DFT results

GaSrH4I (#12) was studied in r2SCAN meta-GGA, where its Ga–H nearest-neighbor distance equals 1.55 Å, its Sr–H nearest-neighbor distance equals 2.44 Å and its Sr–I nearest-neighbor distance equals 3.33 Å.
Within r²SCAN+U+rVV10, Mn3Tl4Cl10 (#139) is found to have a Mn–Cl nearest-neighbor distance of 2.47 Å and a Tl–Cl nearest-neighbor distance of 3.12 Å.
ZrCu2Cs2Se4 (#21) was studied in r²SCAN+rVV10, where its electron effective mass equals 0.63 mₑ.
Within r2SCAN meta-GGA, TiSc3N4 (#65) is found to have a (ρλ)_max (worst transport axis) of 16.9 ×10⁻¹⁶ Ω m².
Al2Zr4S (#12) was studied in r2SCAN meta-GGA, where its elastic stiffness constant C46 equals 19.6 GPa.
Cu6PtPdBa2 (#166) was studied in r2SCAN meta-GGA, where its (ρλ)_max (worst transport axis) equals 347 ×10⁻¹⁶ Ω m².
Within r2SCAN meta-GGA, TaCoIr (P63/mmc) is found to have a magnitude of the Co spin magnetic moment with spin-orbit coupling of 0.98 Bohr magnetons.
Within r2SCAN meta-GGA, ZnAu2Mg (#123) is found to have a formation energy of -0.42 eV/atom.
Bi4CaSr (#6) was studied in r²SCAN+rVV10, where its R at λ = 450 nm equals 54 %, its R at λ = 550 nm equals 52 %, its R at λ = 633 nm equals 60 % and its R at λ = 650 nm equals 61 %.
C15H15AsMoO3Si (#2) was studied in r²SCAN+rVV10, where its VB1–VB2 splitting equals 0.00 eV.
Ca2Fe3O8 (P-1) was studied in r²SCAN+U, where its atomic volume equals 11.9 Å³ per atom.
YZrCu2 (P4/mmm) was studied in r2SCAN meta-GGA, where its wavelength at the reflectance minimum equals 400 nm and its reflectance R(λ_dip) equals 33 %.
Within r²SCAN+SOC, Al2SrGeO6 (#15) is found to have a valence-band spin splitting of 0.00 meV, a valence-band linear Rashba/Dresselhaus spin-splitting coefficient of 0.00 eV Å, a conduction band spin-splitting energy of 0.00 meV and a conduction-band spin-splitting constant α of 0.00 eV Å.
Within r2SCAN meta-GGA, Y8P3NS4 (#166) is found to have a S 3p orbital occupancy per atom of 4.7 and a barycentre of the filled part of the S 3p band referenced to the Fermi energy of -5.06 eV.
Within r2SCAN meta-GGA, NiCeSi (#109) is found to have a ⟨q_Bader⟩(Ce) of 1.49 e, a ⟨q_Bader⟩(Ni) of -0.80 e and a ⟨q_Bader⟩(Si) of -0.69 e.
Within HSE06 hybrid DFT, C8H20I4N2O2Pb (#15) is found to have a theoretical band gap of 2.49 eV.
Within HSE06 hybrid DFT, Fe3Cr3GeAs2 (#189) is found to have a theoretical band gap of 0.00 eV.
Within HSE06 hybrid DFT, UNa2O4 (#56) is found to have a theoretical band gap of 3.98 eV.
The 193Ir Mössbauer spectrum of Ca2CoIrO6 (P-1) was studied in r2SCAN meta-GGA, where its δ_IS (Ir, rel. to Ir metal) equals 0.65 mm/s.
Within HSE06 hybrid DFT, NiTm2BaO5 (#62) (remark: 4f moments left out) is found to have a max. abs. magnetic moment per Ni atom (within atomic spheres) of 1.62 Bohr magnetons.
AgLiP2 (#9) was studied in r2SCAN meta-GGA, where its electron effective mass perpendicular to the ab plane equals 0.29 mₑ, its m_e* along a equals 0.51 mₑ and its m_e* along b equals 0.70 mₑ.
AlRhFeHf (#216) was studied in r2SCAN meta-GGA, where its magnitude of the Fe spin magnetic moment with spin-orbit coupling equals 0.73 Bohr magnetons.
TiHf3Sb2P2 (#156) was studied in r2SCAN meta-GGA, where its elastic stiffness constant C11 equals 191 GPa, its elastic stiffness constant C12 equals 79.2 GPa, its elastic stiffness constant C13 equals 95.0 GPa, its elastic stiffness constant C33 equals 215 GPa, its elastic stiffness constant C44 equals 117 GPa and its elastic stiffness constant C14 equals 4.5 GPa.
Within r2SCAN meta-GGA, GaZn2Pt4Hf (#123) is found to have a Hf 5d contribution to N(E_F) in states per eV per Hf atom of 0.43, a Pt 5d contribution to N(E_F) in states per eV per Pt atom of 0.16, a Zn 3d contribution to N(E_F) in states per eV per Zn atom of 0.005, a Ga 4s contribution to N(E_F) in states per eV per Ga atom of 0.053 and a Ga 4p contribution to N(E_F) in states per eV per Ga atom of 0.23.
MoHfP (#189) was studied in r2SCAN meta-GGA, where its color coordinate L* equals 77, its CIELAB a* equals -2, its b* value equals 0.00 and its C*_ab equals 2.
Within r²SCAN shifted to the HSE06 gap+SOC, Rb2AcBiSe4 (P2/m) is found to have a zero-frequency electronic refractive index of 2.59, a high-frequency dielectric constant of 6.71, a refractive index at 589 nm of 3.16, a Δn(λ → ∞) of 0.258, a Δn(589 nm) of 0.642 and a direct absorption onset at α = 1 μm⁻¹ of 2.10 eV.
Pd6MnCr (#123) was studied in r2SCAN meta-GGA, where its elastic stiffness constant C11 equals 209 GPa, its elastic stiffness constant C12 equals 141 GPa, its elastic stiffness constant C13 equals 142 GPa, its elastic stiffness constant C33 equals 208 GPa, its elastic stiffness constant C44 equals 87.0 GPa and its elastic stiffness constant C66 equals 88.1 GPa.
Within r2SCAN meta-GGA, Au2La (#191) is found to have a bare intraband plasma frequency ħω_p of 4.98 eV, a smallest principal value of unscreened ħω_p of 4.25 eV, a lowest plasmon energy ħω_pl of 2.98 eV, a transparency window width above the plasmon energy of 0.00 eV, a −ε′/ε″ (633 nm) of 1.1 and a solar absorptance of an opaque sample of 38 %.
Within r2SCAN meta-GGA, Al2Ir2NiCrV2 (#115) is found to have a bare intraband plasma frequency ħω_p of 3.15 eV, a smallest principal value of unscreened ħω_p of 2.94 eV, a lowest plasmon energy ħω_pl of 19.95 eV, a solar absorptance of an opaque sample of 47 %, a daylight transmittance of a 10 nm film of 18 % and a width of the hyperbolic region of 0.00 eV.
Sc2CI2 (#164) was studied in r²SCAN+rVV10 shifted to the HSE06 gap, where its ordinary refractive index at 589 nm equals 4.06 and its refractive index n_c at 589 nm equals 3.24.
AuSb2Se (#47) was studied in r2SCAN meta-GGA, where its optical dielectric constant (real part, 633 nm) equals -14 and its dielectric loss factor ε″ at 633 nm wavelength equals 28.
Within r²SCAN+rVV10 shifted to the HSE06 gap, NbS2I2 (#12) is found to have a zero-frequency electronic refractive index of 2.56, a high-frequency dielectric constant of 6.54, a refractive index at 589 nm of 2.77, a Δn(λ → ∞) of 0.235, a Δn(589 nm) of 0.346 and a direct absorption onset at α = 1 μm⁻¹ of 2.59 eV.